Simulation summary

| Crystal | Symmetry | Theory | Mean imaginary part of the interband dielectric function from 800 to 2500 nm |
|---|---|---|---|
| Mg8RhGe2 | C2/m | DFT (r2SCAN) | 29 |